Task: estimate the optB88-vdW//rev-vdW-DF2 result for conversion of surface-bound cyclo[CCHCH(O)CHCHCH] to cyclo[CCH(O)CHCCHCH] by O adatoms, with OH* as co-product, on W(110) (remark: not checked against measurements).
Answer: ΔE_rxn (species adsorbed separately) 1.54 eV

Q: What does r2SCAN+rVV10 give for the reaction SiH3(nBu) → C4H11Si* + H* (by C-H scission; SiH3(nBu) = butylsilane) on bare (0001) face of ruthenium (lateral cell area: 1.01 nm²) (remark: not checked against measurements; other bonds change too)?
A: The final-state energy with products adsorbed, relative to reactants at infinite separation is -2.97 eV.

Task: estimate the RPBE//rev-vdW-DF2 result for the F-transfer step from adsorbed BHF to the Mo(321) surface, BHF* → BH* + F* (remark: not checked against measurements).
Answer: ΔE_rxn (species adsorbed separately) -0.87 eV

Q: What does HSE06-D3(BJ)//r2SCAN+rVV10 give for the reaction O-H* + HfCp2Me2 → O-Hf(C5H5)2Me* + CH4 (HfCp2Me2 = bis(cyclopentadienyl)dimethylhafnium) at a full inhibitor layer of acetylacetone (enol) (bound by Hacac + OH* → C5H7O2* + H2O; 3.3 per nm²), less one molecule per cell, on a-HfO2 with an OH site density of 6.7 sites/nm² (lateral cell area: 1.19 nm²) (remark: not checked against measurements; one patch of a glass that a learned potential made)?
A: The final-state energy with products adsorbed, relative to reactants at infinite separation is 0.26 eV.

Task: estimate the rev-vdW-DF2 on r2SCAN+rVV10 geometries result for the reaction Si-N + HF → Si-F + H-N of one molecule with one Si-N bond in Si40O40N18C10H14 model of amorphous SiOCN with 11 at.% hydrogen (one representative scissile bond of 1.72 Å making angles of 122° and 127° at N, first shells: 2 O and 2 N around the attacked Si, 3 Si around the leaving N) (remark: the same calculation in r2SCAN+rVV10 missed its lab check on reaction energies; the glass is a bond-switching model; the attacked bond doesn't fully break).
Answer: ΔE_rxn (vs. free molecule + empty glass, negative = favourable) 0.38 eV

Task: estimate the HSE06-D3(BJ)//r2SCAN+rVV10 result for the reaction O-[C6H15Si]* + MoCl5 → O-MoCl4* + [C6H15Si]Cl at a full inhibitor layer of butyl(dimethylamino)dimethylsilane (bound by SiMe2(nBu)(NMe2) + H* → SiC6H15* + C2H7N; 2.7 per nm²) on amorphous Al2O3 with 7.2 OH per nm² (1.11 nm² cell) (remark: not checked against measurements; one patch of a glass that a learned potential made; the separated products may be too high; the slab has a lower form).
Answer: reaction energy between isolated reactants and isolated products -0.52 eV

Q: What does r2SCAN+rVV10//rev-vdW-DF2 give for bond scission in adsorbed SiBrCl3 yielding SiCl3* + Br* on the Si/Ti-terminated (131) plane of the C54 polymorph of TiSi2 (Miller indices for a < b < c) (remark: not checked against measurements)?
A: The ΔE_rxn (species adsorbed separately) is -2.47 eV.

Q: What does r2SCAN+rVV10//rev-vdW-DF2 give for the reaction RhCl(PF3)* → RhCl* + PF3* on Rh(111) precovered with 2.0 CN per nm² (1.01 nm² cell) (remark: this method puts whole depositions too far uphill; the slab's lower magnetic state isn't used)?
A: The ΔE_rxn (species adsorbed separately) is -0.37 eV.

Task: estimate the optB88-vdW//rev-vdW-DF2 result for the reaction SiH3N(C(CH3)(NCH(CH3)2))(CH(CH3)2)* → iPr-amd* + SiH3* on Co/Si-terminated CoSi(100) (iPr-amd: N,N'-diisopropylacetamidinate) (remark: not checked against measurements).
Answer: ΔE_rxn (species adsorbed separately) -0.43 eV

Task: estimate the rev-vdW-DF2 result for the reaction Ni(PF3)* → Ni* + PF3* on Ni-terminated δ-Ni2Si(100) (axes b < a < c) (remark: this method puts whole depositions too far uphill).
Answer: ΔE_rxn (species adsorbed separately) 0.00 eV

Task: estimate the optB88-vdW//rev-vdW-DF2 result for the reaction SiO* → O* + Si* on Si-terminated tetragonal WSi2(112) (remark: not checked against measurements; the surface itself rearranges).
Answer: ΔE_rxn (species adsorbed separately) 0.04 eV

Task: estimate the rev-vdW-DF2//r2SCAN+rVV10 result for the reaction OH* + MeSO3H → O3SMe* + H2O (surface group's replacement) on hydroxylated MgO(111) with 13.1 bridging OH per nm² (0.91 nm² slab cell) (remark: not checked against measurements).
Answer: energy of the separated products relative to the separated reactants -1.08 eV, pre-desorption reaction energy, from separated reactants to adsorbed products -1.58 eV and desorption energy E_des (gaseous product) 0.51 eV

Task: estimate the r2SCAN+rVV10//rev-vdW-DF2 result for the CHCH(O)CHC* + O* → CCHCH(C)O* + OH* step on the (111) surface of Ir (remark: not checked against measurements).
Answer: ΔE_rxn (species adsorbed separately) 0.22 eV

Task: estimate the r2SCAN+rVV10 result for the etch step (*Si)GeF3 + F(g) → *Si• + GeF4(g) (F• breaking the last Ge-Si back bond, from the Ge side; once the site has reacted with 2 F2; Ge in place of the reacting Si atom) on Si(100)-(2×1), with one F on each dimer atom (1.18 nm² cell) (remark: not checked against measurements; its electronic state is in doubt).
Answer: energy of the adsorbed product state with respect to the separated reactants -3.31 eV and desorption energy of the product molecule 0.60 eV

Q: What does r2SCAN+rVV10 give for the reaction HBpin → B(pin)* + H* (HBpin = pinacolborane) on bare TiN(100) (1.16 nm² cell) (remark: not checked against measurements)?
A: The final-state energy with products adsorbed, relative to reactants at infinite separation is -0.85 eV.

Task: estimate the r2SCAN+rVV10 result for the reaction Si-H + NH3 → Si-NH2 + H2 of one molecule with one Si-H bond in hydrogenated amorphous silicon carbide (SiC:H) with 42% H (modelled as Si40C44H60) (at one 1.49 Å bond picked for a low transition state, with the attacked Si bonded to 1 H and 3 C, and the leaving H to 1 Si) (remark: this method missed its lab check on reaction energies; the glass is a bond-switching model).
Answer: reaction energy E_rxn (w.r.t. the isolated molecule and bare glass, by-product outgassed, negative if downhill) -0.46 eV

Q: What does r2SCAN+rVV10//rev-vdW-DF2 give for the reaction Ta(C2H5)(CH3)3Cl* → Ta(C2H4)(CH3)3Cl* + H* on Al-terminated Al3Ta(110) (remark: this method puts whole depositions too far uphill)?
A: The ΔE_rxn (species adsorbed separately) is 0.44 eV.

Q: What does rev-vdW-DF2 on r2SCAN+rVV10 geometries give for the reaction Si-N + H2S → Si-SH + H-N of one molecule with one Si-N bond in amorphous Si36N22C28H54 (SiCN:H, [H] = 39 at.%) (min. found across such bonds) (remark: the same calculation in r2SCAN+rVV10 missed its lab check on reaction energies; the glass is a bond-switching model)?
A: The ΔE_rxn (vs. free molecule + empty glass, negative = favourable) is -1.05 eV.

Task: estimate the rev-vdW-DF2 result for the surface reaction cyclo[CH(SiCl2)CHCHCHCH](ads) → Cp(ads) + SiCl2(ads) on Si-terminated TiSi(210) (b < c < a setting) (remark: not checked against measurements).
Answer: ΔE_rxn (species adsorbed separately) -0.32 eV

Task: estimate the RPBE//rev-vdW-DF2 result for the H-transfer step from adsorbed CH2NH to the Pt(111) surface, CH2NH* → CHNH* + H* (remark: not checked against measurements).
Answer: ΔE_rxn (species adsorbed separately) -0.23 eV

Task: estimate the r2SCAN+rVV10//rev-vdW-DF2 result for Si2H6* + F* → SiH3SiH2* + HF* on Si-terminated RhSi(011) (MnP-type, b < a < c) (remark: not checked against measurements; an adsorbate has partly split).
Answer: ΔE_rxn (species adsorbed separately) 0.58 eV

Task: estimate the r2SCAN+rVV10 result for the reaction SiH2Cl* + H* → SiH2* + HCl(g) (elimination from an adsorbed fragment; the group's Cl leaves with the other site's H) at neighbouring atoms of two dimers in one row (Ge-SiH2Cl and Ge-H) on Ge(001)-(2×1) with all other surface sites capped by H (2.56 nm² slab cell) (remark: not checked against measurements).
Answer: reaction energy to the separated products at the best site found 1.89 eV

Task: estimate the rev-vdW-DF2//r2SCAN+rVV10 result for the reaction PH3(g) → PH2* + H* (dissociative adsorption) at the two atoms of one dimer (bare Ge and bare Ge) on clean Si0.5Ge0.5(001)-(2×1) strained to Si (−2.0%) (2.36 nm² slab cell) (remark: not checked against measurements; one random arrangement of the alloy).
Answer: energy change on going from the separated reactants to the product -1.20 eV

Task: estimate the rev-vdW-DF2//r2SCAN+rVV10 result for the reaction [C4H9S]* + Hf(NEtMe)4 → NEtMe* + [C4H9S]Hf(NEtMe)3* (Hf(NEtMe)4 = tetrakis(ethylmethylamido)hafnium) at a full inhibitor layer of butanethiol (bound by BuSH → C4H9S* + ½ H2; 6.1 per nm²), less one molecule per cell, on bare (111) face of copper (lateral cell area: 1.48 nm²) (remark: not checked against measurements; a product has no bond to the surface, and might desorb; a surface atom is drawn up, over an unknown barrier).
Answer: final-state energy with products adsorbed, relative to reactants at infinite separation 1.41 eV

Q: What does HSE06-D3(BJ)//r2SCAN+rVV10 give for the reaction OH* + CF3COOH → O2CCF3* + H2O (surface group's replacement) on hydroxylated bixbyite In2O3(111), with 3.4 bridging OH per nm² (1.78 nm² cell) (remark: not checked against measurements)?
A: The reaction energy from separated reactants to separated products, best site found is -1.21 eV.

Q: What does ωB97M-V//r2SCAN+rVV10 give for the reaction [CH3O3S]* + HfCl4 → Cl* + [CH3O3S]HfCl3 at a full inhibitor layer of methanesulfonic acid (bound by MeSO3H + OH* → CH3SO3* + H2O; 3.4 per nm²), less one molecule per cell, on a-SiO2 with an OH site density of 4.1 sites/nm² (lateral cell area: 1.45 nm²) (remark: not checked against measurements; one patch of a glass that a learned potential made; the separated products may be too high; the slab has a lower form)?
A: The reaction energy between isolated reactants and isolated products is 0.26 eV.

Q: What does PBE0-D3(BJ) on r2SCAN+rVV10 geometries give for the reaction Ti-O + H2 → Ti-H + H-O of one molecule with one Ti-O bond in amorphous TiO2 (at one 2.22 Å bond picked as typical, with the attacked Ti bonded to 6 O, and the leaving O to 4 Ti at angles of 101°, 109° and 141° to the bond) (remark: the same calculation in r2SCAN+rVV10 missed its lab check on reaction energies; a learned potential made the glass; other bonds change too; the search is unsure in glasses with a metal; reducing the cations instead may be far more favourable; includes a lasting rearrangement of the glass)?
A: The ΔE_rxn (vs. free molecule + empty glass, negative = favourable) is 1.61 eV.

Q: What does optB88-vdW//rev-vdW-DF2 give for *MoO(NH2)Cl → *MoO(HCl)(NH) on β-Mo2N(001) (Mo/N termination) (remark: this method puts whole depositions too far uphill)?
A: The ΔE_rxn (species adsorbed separately) is 1.86 eV.

Task: estimate the rev-vdW-DF2 result for the CH3CC* + O* → CH2CC* + OH* step on the (111) surface of Ni (remark: not checked against measurements).
Answer: ΔE_rxn (species adsorbed separately) 0.41 eV

Q: What does RPBE//rev-vdW-DF2 give for CH3CH2CH3* dissociation to CH3CH2CH2* + H* on Si-terminated PtSi(011) (cell axes ordered b < a < c) (remark: not checked against measurements)?
A: The ΔE_rxn (species adsorbed separately) is -0.96 eV.

Q: What does PBE0-D3(BJ) on r2SCAN+rVV10 geometries give for the reaction Ta-N + H2O → Ta-OH + H-N of one molecule with one Ta-N bond in glassy Ta3N5 (bond selected as typical, Ta–N distance 2.17 Å, first shell of 7 N for the attacked Ta and 3 Ta for the leaving N, Ta–N–Ta angles involving the bond 98°, 100°) (remark: the same calculation in r2SCAN+rVV10 missed its lab check on reaction energies; a learned potential made the glass; other bonds change too; the search is unsure in glasses with a metal; the molecule falls apart with no barrier; the attacked bond doesn't fully break)?
A: The ΔE_rxn (vs. free molecule + empty glass, negative = favourable) is -1.11 eV.

Task: estimate the optB88-vdW//rev-vdW-DF2 result for the reaction CH3C(C)CH2* → CH3C(C)CH* + H* on Si-terminated TaSi2(10-12) (remark: not checked against measurements; the surface itself rearranges).
Answer: ΔE_rxn (species adsorbed separately) -0.38 eV